| Crystal | Theory | Remark | Result |
|---|---|---|---|
| C(100) (Fd-3m)/WC(10-10) (P-6m2) | r2SCAN+rVV10 | an idealized interface; this method failed its lab check | frozen-ion inverse interfacial capacitance -1.3 m²/F; additional equivalent oxide thickness (EOT) with clamped ions -0.5 Å |
| P-3m1 Sb2Te(0001) on P63/mmc InGaO3(0001) | r2SCAN+rVV10 | this method failed a lab check: work of separation | work of separation 0.33 J/m2 |
| Be(0001) on N-ended Ta2N(11−21) (ε-Fe2N structure) | r2SCAN+rVV10 | this method failed its lab check | work of separation 2.62 J/m2; work of adhesion (lesser of the work of separation and twice the metal surface energy) 2.62 J/m2; contact angle θ 72 ° |
| SrNbO3(100) (Pnma)/InGaSb2(100) (P-4m2) [zincblende (110)] stack | r2SCAN+rVV10 with HSE06 band edges | this method failed a lab check: a barrier's change between two metals on one substrate | n-type Schottky barrier height 0.02 eV; p-type Schottky barrier height 0.09 eV |